First-principles data

Pt2Al3Si in Pn-3m by PBEsol => formation enthalpy -0.83 eV per atom
BiV2O5 in P21/c by r²SCAN+U => formation enthalpy -2.18 eV per atom
monoclinic AlTi3P4 in Pm, monoclinic by r²SCAN+rVV10 => formation enthalpy -1.11 eV per atom
Ti2TaVN6 in P4mm, no spin by r2SCAN => formation enthalpy -1.26 eV per atom
monoclinic MoMn2F7 in C2, monoclinic by r²SCAN+U => formation enthalpy -2.86 eV per atom
MgCdSi in P21/m by r2SCAN => formation enthalpy -0.04 eV per atom
orthorhombic CoLaSr2O5 in Pna21, orthorhombic by r²SCAN+U => formation enthalpy -2.76 eV per atom
triclinic PdB3 in P-1, triclinic by r2SCAN => formation enthalpy -0.04 eV per atom
CuWO3(NO3) in P21 by r²SCAN+rVV10 => formation enthalpy -1.18 eV per atom
orthorhombic RhLaS3 in Pnma, orthorhombic by r²SCAN+rVV10 => formation enthalpy -1.59 eV per atom
monoclinic PmPb3NaO5 in P21/m, monoclinic by r2SCAN => formation enthalpy -1.88 eV per atom
monoclinic Nb5B3 in P2/m, monoclinic by r2SCAN => formation enthalpy -0.64 eV per atom
triclinic Fe15Mn8CaO32 in P-1, triclinic by r²SCAN+U => formation enthalpy -1.83 eV per atom
triclinic ordered Sn0.25Ge0.25Si0.5 in P-1, triclinic by r2SCAN => formation enthalpy 0.05 eV per atom
trigonal BaGe2O4 in P3, trigonal by r2SCAN => formation enthalpy -2.07 eV per atom
triclinic PtSb4Si4Te11 in P1, triclinic by r²SCAN+rVV10 => formation enthalpy -0.12 eV per atom